DFT results

| Formula | Space group | System | Functional | Remark | Result |
|---|---|---|---|---|---|
| silicon (100)-(2×1) surface whose dimers each carry one NH2 and one H, with NH2 always on the same side of the row | - | etch step (*Si)2(*SiH)Si(NH2) + HF(g) + H2O(g) → (*Si)(*SiH)SiF(NH2) + *SiH + H2O(g) (HF breaking the Si-Si back bond, with H2O as the proton's relay), 1.18 nm² supercell | rev-vdW-DF2//r2SCAN+rVV10 | not checked against measurements | total binding energy of the two coadsorbed reactants relative to the free molecules and surface (negative if bound) -1.26 eV; energy of reaction for infinitely separated reactants and products -0.65 eV; ΔE_rxn (separated reactants → separated products, best site found) -0.81 eV; energy of the adsorbed products relative to the separated reactants -0.97 eV |
| reaction Co(CO)3(NO)(g) + 3 SiH3Cl(g) → CoSi2(s) + SiHCl3(g) + 3 CO(g) + 4 H2(g) + NO(g) | - | - | ωB97M(2) with measured sublimation enthalpies and rev-vdW-DF2's formation energy of the solid | the same calculation in ωB97M-V missed its lab check | reaction enthalpy at 298 K 2.34 eV |
| OH-terminated m-ZrO2(001) (7.5 bridging OH nm⁻²) | - | surface Zr atom (bonded to 7 O; 1.5 Å below the surface's top heavy atom; one of 4 alike) | HSE06 ΔSCF on r2SCAN+rVV10 geometries | its lab check passed, but had no case like this; less sure for a transition metal in a compound | Zr 3d5/2 binding energy shift relative to the substrate peak 0.13 eV |
| polar orthorhombic (Pca21) ZrO2 with Mg on 3.12% of the cation sites and Ta on 6.25% of the cation sites | - | stress-free, one quasi-random Zr29Ta2MgO64 cell | PBEsol | - | direction-averaged clamped-strain static permittivity 26.6; clamped static relative permittivity along a (long axis) 22.9; static dielectric tensor component ε_22 at constant strain 29.3; κ along the polar axis c (static, fixed strain) 27.6 |
| Mo2C | Pbcn | Ru migration by the vacancy mechanism, on Mo's site, paired with a vacancy of Mo, axes a < c < b, rich limits set by the pure elements or spontaneous vacancies, ignoring other compounds | RPBE on r2SCAN geometries | the same calculation in r2SCAN missed its lab check; a lower path may be missing; diffusion in real samples may be far faster | activation energy of diffusion with equilibrium vacancies, Mo-rich 4.73 eV; activation energy of diffusion with equilibrium vacancies, C-rich 4.46 eV |
| transition state of the gas-phase reaction HfCpCl3 + Si(OH)(NH2)3 → Hf(OSi(NH2)3)CpCl2 + HCl | - | singlet path; second reactant: a molecular model of a silanol on nitride; surface modeled: silicon nitride | ωB97X-D3(BJ) | another of the model's groups binds in the highest saddle, which may lie too low | forming H–Cl bond length 1.37 Å; MBO of the forming H–Cl bond 0.77 |
| reaction Ru(Me-amd)* → Ru(CH3NC(CH3)NCH2)* + H* on Al-terminated RuAl(100) | - | Me-amd: N,N'-dimethylacetamidinate | r2SCAN+rVV10//rev-vdW-DF2 | this method puts whole depositions too far uphill | reaction energy for separately adsorbed reactants and products -0.26 eV |
| amorphous Ga2O3 | - | Ga atom (neighbours O at 1.76, 1.85 and 1.90 Å; H at 1.56 Å; nearest metal Ga at 3.10 Å; 1.56 Å from the defect) at an O vacancy holding two H (charge +2; as one H on metal and a hydroxyl; the missing O was bonded to 4 Ga; nearest metals Ga at 1.8 Å, Ga at 2.1 Å, Ga at 2.2 Å, Ga at 2.4 Å and Ga at 3.3 Å) | LAK on r2SCAN geometries | such values missed their lab check; a learned potential made the glass | C_Q(⁷¹Ga) -27.7 MHz; electric field gradient asymmetry parameter 0.29 |